Computed values

formula	symmetry	theory	remark	formation energy [eV/atom]
Sn<sub>2</sub>NiCu<sub>5</sub>	Amm2	LDA	-	-0.02
In6N5P	Cm	PBE	doubtful: it includes the strain energy of another functional's geometry	0.13
CoMgF<sub>4</sub>	Cmmm	PBE	doubtful: it includes the strain energy of another functional's geometry	-2.59
AlTlPAs	Pmm2	PBEsol	-	-0.15